NiGeF7 (space group I4/m) was studied in r²SCAN+U+rVV10 (remark: the magnetic order is undecided), where its total magnetic moment per atom equals 0.1 μB per atom.
Zn2HfGeO6 (space group P21/c, No. 14) was studied in HSE, where its volume equals 13 A^3/atom.
Zn3CoTe5 (space group Pmma, No. 51) was studied in r²SCAN+rVV10, where its total magnetic moment per atom equals 0.1 μB per atom.
Ba2OsC2 (space group Cmc21) was studied in r²SCAN, where its volume equals 23 A^3/atom.
CaLaCu2O4 (space group Pmma, No. 51) was studied in HSE, where its maximum on-site magnetic moment equals 0.67 μB, its magnetic polarization J equals 0.00 T and its energy of the lowest non-ferromagnetic order relative to the ferromagnetic state equals -195 meV per magnetic atom.
Within r²SCAN, Ca2Au2O3 (space group Pmma, No. 51) is found to have an E_f of -1.8 eV per atom.
Within PBE0, Ni2FeSbO6 (space group R3) is found to have a total magnetic moment per atom of 0.5 μB per atom.
Ga2SnVO4 (space group C2/m, No. 12) was studied in r²SCAN+U+rVV10, where its theoretical density equals 5.33 g/cm^3, its energy relative to the most stable decomposition products equals 193 meV/atom and its electronic density of states at the Fermi level N(E_F) equals 0.24 per eV per atom.